Calculated properties

With vdW-DF2, we obtain for HNEt2 adsorbed on bare CoSi2(111), ending in a Si-Co-Si trilayer (coverage 0.91 per nm², intact) a shortest bond from adsorbate N to surface Si of 2.11 Å.

With rev-vdW-DF2, we obtain for SiCl2N(CH3)2 on Ni/Si-terminated NiSi(111) a shortest N–Si bond length between adsorbate and surface of 1.96 Å, a shortest Si–Ni bond length between adsorbate and surface of 2.20 Å, a shortest Si-Si bond length at the adsorbate/surface interface of 2.74 Å, a length of the C–N bond in the adsorbed state of 1.49 Å, a length of the N–Si bond in the adsorbed state of 1.93 Å and a maximum Si–Cl bond distance in the adsorbate of 2.10 Å.

With rev-vdW-DF2, we obtain for adsorbed (CH3)3CNH2 on silicon-terminated MoSi2(10-11) (hexagonal polymorph) a shortest N–Si bond length between adsorbate and surface of 2.01 Å, a C–C bond distance in the adsorbate of 1.53 Å and a length of the C–N bond in the adsorbed state of 1.53 Å.

Calculations on NH2 on Si0.5Ge0.5(100)-(2×1):H, one H on every dimer atom (coverage 0.82 per nm², intact) with r²SCAN+rVV10 (remark: one random arrangement of the alloy; a bond of the surface opens) yield a shortest bond from adsorbate N to surface Si of 1.72 Å and a largest N-H bond length change upon adsorption of -0.016 Å.

With rev-vdW-DF2, we obtain for CH3N adspecies on the Si termination of C54 TiSi2(111) a shortest N–Si bond length between adsorbate and surface of 1.79 Å, a shortest N–Ti bond length between adsorbate and surface of 2.16 Å, a length of the C–H bond in the adsorbed state of 1.10 Å and a length of the C–N bond in the adsorbed state of 1.47 Å.

With r²SCAN+rVV10, we obtain for NH3 on clean Si(100)-p(2×2) with buckled dimers (coverage 0.85 per nm², intact) a shortest bond from adsorbate N to surface Si of 1.95 Å and a largest N-H bond length change upon adsorption of 0.008 Å.

With rev-vdW-DF2, we obtain for SiFN(CH3)2 adspecies on the Si-terminated (011) surface of IrSi (cell axes b < a < c) a shortest N–Si bond length between adsorbate and surface of 1.96 Å, a shortest Si–Ir bond length between adsorbate and surface of 2.32 Å, a shortest Si-Si bond length at the adsorbate/surface interface of 2.79 Å, a length of the C–N bond in the adsorbed state of 1.49 Å, a length of the N–Si bond in the adsorbed state of 1.91 Å and a length of the Si–F bond in the adsorbed state of 1.62 Å.

With rev-vdW-DF2, we obtain for SiCl2N(CH3)2 adsorbed on Si-terminated PtSi(011) (axes b < a < c) a shortest N–Si bond length between adsorbate and surface of 1.94 Å, a shortest Si-Si bond length at the adsorbate/surface interface of 2.33 Å, a maximum C–N bond distance in the adsorbate of 1.51 Å, a length of the N–Si bond in the adsorbed state of 1.94 Å and a maximum Si–Cl bond distance in the adsorbate of 2.08 Å.

Calculations on HNMe2 adsorbed on dried amorphous SiO2, with strained, exposed Si and 1.4 free OH per nm² (coverage 0.69 per nm², intact) with r²SCAN+rVV10 (remark: one small patch, and a learned potential made the glass; the surface is metastable, as it has a lower form) yield a shortest bond from adsorbate N to surface Si of 1.90 Å, a largest C-N bond length change upon adsorption of 0.036 Å and a largest C-H bond length change upon adsorption of -0.017 Å.

With rev-vdW-DF2, we obtain for NH adsorbed on Si-terminated TiSi(210) (axes b < c < a) a shortest N–Si bond length between adsorbate and surface of 1.78 Å, a shortest N–Ti bond length between adsorbate and surface of 2.04 Å and a length of the N–H bond in the adsorbed state of 1.02 Å.